Calculated properties

We ran transition-state theory on HSE06-D3(BJ)//r²SCAN+rVV10 on the reaction SiCl3* → SiCl2* + Cl* (further dissociation; following Si2Cl6 → SiCl3* + SiCl3*; the grafted Si is bonded to one O of the surface; SiCl3 = trichlorosilyl) on clean wurtzite ZnO(101̄0) surface (1.34 nm² cell) (remark: not checked against measurements) and found that its lg(k/s⁻¹) at 100 °C is 6.4, its lg(k/s⁻¹) at 200 °C is 7.7, its lg(k/s⁻¹) at 300 °C is 8.5 and its lg(k/s⁻¹) at 400 °C is 9.1.
When one H2O molecule in non-crystalline TiSi₂O₆ (at one cell's bottleneck, in a ring of 5 Ti, 7 Si and 12 O atoms, centred 1.82 Å from the nearest atom of the undisturbed glass, closest contact H to O 2.02 Å, at the transition state) is calculated with r²SCAN+rVV10 (remark: a learned potential made the glass; one of the path's saddles is unconfirmed, so the barrier may be too low; a lower path may be missing), the net molecular charge (Bader) is 0.02 e, the r_max (longest bond in the molecule) is 0.973 Å, the greatest distance moved by any atom of the glass is 0.71 Å and the glass strain energy is 0.76 eV.
We ran HSE06 at r²SCAN's lattice on S_{Si} in zinc-blende SiGe (F4̄3m) (an ordered alloy, charge +1, Td symmetry, atom: the defect's S, with 4 Ge as neighbours) (remark: the cell may be too small) and found that its largest wavenumber from the one-atom partial Hessian (rest of the 64-site supercell frozen, one k-point) is 216 1/cm.
We ran optB88-vdW//rev-vdW-DF2 on H₂(ad) → 2 H(ad) on the MeCp-precovered Ir(211) surface, 2.2 MeCp per nm² (1.82 nm² cell) (remark: the same calculation in rev-vdW-DF2 missed its lab check on clean surfaces' barriers; it may split as it lands; the barrier may be too high, as the path starts above the reactants' lowest state; the saddle is mainly another motion than the bond's breaking) and found that its activation barrier relative to the adsorbed reactant is 0.41 eV.